Simulation summary

When Sr2Sn2Bi(110) surface (Cmmm) (8.7 Å film) is calculated with HISS, the work function is 3.40 eV.
We ran MS1 on the (0001) surface of Pt8Ag (P-31m) (20.4 Å film) and found that its work function is 5.69 eV.
When MoPd7(100) surface (I4/mmm) (5.8 Å film) is calculated with DFT (PBEsol), the work function is 4.95 eV.
We ran DFT (LDA) on AgPSe(100) surface (Pnma) (6.1 Å film) and found that its work function is 4.77 eV.